With PBEsol ΔSCF on r²SCAN geometries, we obtain for P on In's site next to S on P's site in zinc-blende InP (F-43m) (charge +1, atom: P with 3 P at 2.25 Å, part of the defect) (remark: such values missed their lab check, which had only other elements; one k-point can split like atoms by about 0.3 eV) a core-level P 2p binding-energy shift (relative to the perfect crystal) of 1.70 eV. Calculations on Mg incorporated on the Ga sublattice (Mg(Ga)) in gallium phosphide (GaP) (charge -1, atom: P with 3 Ga at 2.32 to 2.33 Å and 1 Mg at 2.46 Å, 2.5 Å from the defect) with HSE06 ΔSCF on r²SCAN geometries (remark: such values missed their lab check, which had only other elements; one k-point can split like atoms by about 0.3 eV) yield a core-level P 2p binding-energy shift (relative to the perfect crystal) of -0.83 eV.